Calculated properties

Q: What does r2SCAN-D4//ωB97X-D3(BJ) give for gaseous SiCl2(NMe2)2 (name: dichlorobis(dimethylamino)silane) (remark: not checked against measurements; the ion is at best metastable)?
A: The vertical detachment energy of the anion is 1.95 eV.

Task: estimate the B2GP-PLYP-D3(BJ)//ωB97X-D3(BJ) result for gaseous PtOBr2 (name: dibromooxoplatinum) (remark: not checked against measurements).
Answer: vertical detachment energy of the anion 3.83 eV

Task: estimate the PBE0-D3(BJ)//ωB97X-D3(BJ) result for gaseous CuCl(PMe3) (name: chloro(trimethylphosphine)copper) (remark: not checked against measurements; the ion is at best metastable).
Answer: vertical detachment energy of the anion 0.38 eV

Q: What does B2GP-PLYP-D3(BJ)//ωB97X-D3(BJ) give for gaseous C2HCl3 (name: trichloroethylene) (remark: not checked against measurements)?
A: The vertical detachment energy of the anion is 2.80 eV.